Computed values

Crystal  Theory  Remark  Forward reaction barrier relative to the local minimum directly before the TS [eV]  Reverse activation barrier from the local minimum immediately after the transition state [eV]
HfH(NH)* decomposition to Hf(NH)* + H* on HfN(100)  non-spin-polarized r²SCAN+rVV10//rev-vdW-DF2 in VASP  the same calculation in rev-vdW-DF2 missed its lab check; these minima needn't be the lowest  1.121  0.254